DFT results

According to PBE0-D3(BJ)/SMD//B3LYP-D4 with no outer waters, the aqueous conversion of [Sn(C2H3N3)(OH)(H2O)2]⁺ (distorted seesaw, singlet, ligand bound by 1 ring N, protonated at ring N) to [Sn(C2H3N3)(OH)(H2O)3]⁺ (square pyramidal, singlet, ligand bound by 1 ring N, protonated at ring N) (balanced by liquid water; ligand, in any protonation state: 1,2,4-triazole) (remark: not checked against measurements) has a standard Gibbs energy change at 25 °C of 12.5 kJ/mol.
According to ωB97M-V/SMD//B3LYP-D4 with no outer waters, the aqueous conversion of [Ta(O2)2(OH)2(H2O)]⁻ (distorted pentagonal bipyramidal, singlet, ligand bound by 4 O) to [Ta(O2)2(OH)2]⁻ (trigonal prismatic, singlet, ligand bound by 4 O) (balanced by liquid water; ligand, in any protonation state: peroxide) (remark: not checked against measurements) has a standard Gibbs energy change at 25 °C of 9.3 kJ/mol.
At the LC-ωPBE-D3(BJ)/SMD//B3LYP-D4 with no outer waters level, the aqueous conversion of [Ni(C6H4O2)2(H2O)2]²⁻ (octahedral, triplet, ligand bound by 4 phenolic O) to [Ni(C6H4O2)2]²⁻ (square planar, singlet, ligand bound by 4 phenolic O) (balanced by liquid water; ligand, in any protonation state: catecholate) (remark: not checked against measurements) shows a standard Gibbs energy change at 25 °C of -20.5 kJ/mol.
At the r2SCAN-D4/SMD//B3LYP-D4 with no outer waters level, the aqueous conversion of [FeCl2(H2O)4] (octahedral, quintet) to [FeCl2(H2O)3] (trigonal bipyramidal, quintet) (water in the balanced reaction taken as liquid) (remark: not checked against measurements) shows a standard Gibbs energy change at 25 °C of -10.8 kJ/mol.
According to ωB97M-V/SMD//B3LYP-D4 with no outer waters, the aqueous conversion of [Zn(CN)(H2O)5]⁺ (octahedral, singlet, ligand bound by 1 C) to [Zn(CN)(H2O)3]⁺ (tetrahedral, singlet, ligand bound by 1 C) (balanced by liquid water; ligand, in any protonation state: cyanide) (remark: not checked against measurements) has a standard Gibbs energy change at 25 °C of 4.3 kJ/mol.
At the LC-ωPBE-D3(BJ)/SMD//B3LYP-D4 with no outer waters level, the aqueous conversion of [Ge(HO2)2(OH)4]²⁻ (octahedral, singlet, ligand bound by 2 O, protonated at O ×2) to [Ge(HO2)(O2)(OH)3]²⁻ (trigonal bipyramidal, singlet, ligand bound by 2 O, protonated at O) (balanced by liquid water; ligand, in any protonation state: peroxide) (remark: not checked against measurements) shows a standard Gibbs energy change at 25 °C of 9.2 kJ/mol.
At the ωB97M-V/SMD//B3LYP-D4 with no outer waters level, the aqueous conversion of [Cu(NH2OH)2(H2O)]⁺ (T-shaped, singlet, ligand bound by 2 amine N, protonated at O on N ×2) to [Cu(NH2OH)2]⁺ (linear, singlet, ligand bound by 2 amine N, protonated at O on N ×2) (balanced by liquid water; ligand, in any protonation state: hydroxylamine) (remark: not checked against measurements) shows a standard Gibbs energy change at 25 °C of 4.0 kJ/mol.
According to LC-ωPBE-D3(BJ)/SMD//B3LYP-D4 with no outer waters, the aqueous conversion of [Fe(C10H12N2O8)(H2O)]⁻ (pentagonal bipyramidal, sextet, ligand bound by 2 amine N and 4 carboxyl O) to [Fe(C10H12N2O8)]⁻ (octahedral, sextet, ligand bound by 2 amine N and 4 carboxyl O) (balanced by liquid water; ligand, in any protonation state: ethylenediaminetetraacetate) (remark: not checked against measurements; a ligand is largely a radical, so the oxidation state is only formal) has a standard Gibbs energy change at 25 °C of -16.8 kJ/mol.
According to r2SCAN-D4/SMD//B3LYP-D4 with no outer waters, the aqueous conversion of [Sr(NO3)(H2O)8]⁺ (capped square antiprismatic, singlet, ligand bound by 1 O) to [Sr(NO3)(H2O)6]⁺ (dodecahedral, singlet, ligand bound by 2 O) (balanced by liquid water; ligand, in any protonation state: nitrate) (remark: not checked against measurements) has a standard Gibbs energy change at 25 °C of -9.3 kJ/mol.
At the r2SCAN-D4/SMD//B3LYP-D4 with no outer waters level, the aqueous conversion of [Zn(C6H5O)(H2O)5]⁺ (octahedral, singlet, ligand bound by 1 phenolic O) to [Zn(C6H5O)(H2O)4]⁺ (trigonal bipyramidal, singlet, ligand bound by 1 phenolic O) (balanced by liquid water; ligand, in any protonation state: phenolate) (remark: not checked against measurements) shows a standard Gibbs energy change at 25 °C of 5.4 kJ/mol.
According to ωB97M-V/SMD//B3LYP-D4 with 12 explicit outer waters and a learned potential's vibrations, the aqueous conversion of [Ta(C3H2O4)(OH)3(H2O)] (octahedral, singlet, ligand bound by 2 carboxyl O) to [Ta(C3H3O4)(OH)4(H2O)] (octahedral, singlet, ligand bound by 1 carboxyl O, protonated at carboxyl O) (balanced by liquid water; ligand, in any protonation state: malonate) (remark: not checked against measurements; unsure by about 10 kJ/mol) has a standard Gibbs energy change at 25 °C of 18.0 kJ/mol.
According to LC-ωPBE-D3(BJ)/SMD//B3LYP-D4 with no outer waters, the aqueous conversion of [Ni(C2H4NO2)2(H2O)2] (octahedral, triplet, ligand bound by 2 amine N and 2 carboxyl O) to [Ni(C2H4NO2)2] (square planar, singlet, ligand bound by 2 amine N and 2 carboxyl O) (balanced by liquid water; ligand, in any protonation state: glycinate) (remark: not checked against measurements) has a standard Gibbs energy change at 25 °C of 14.3 kJ/mol.